Simulation summary

1. free-standing wurtzite (P6_3mc) GaN(11-20) slab with 10 cation layers, after adsorption of 3 H2O per 29 Å² on each of the two surfaces: r2SCAN on r2SCAN+rVV10 geometries (remark: not checked against measurements) energy with respect to bulk wurtzite (P63mc) and gas-phase H2O at 0 K -209.0 meV per cation
2. free-standing wurtzite (P6_3mc) AlN(10-10) slab with 6 cation layers, 2×1 in-plane cell, uptake of 2 H2O per face per 31 Å²: r2SCAN+rVV10 (remark: not checked against measurements) energy with respect to bulk wurtzite (P63mc) and gas-phase H2O at 0 K -144.1 meV per cation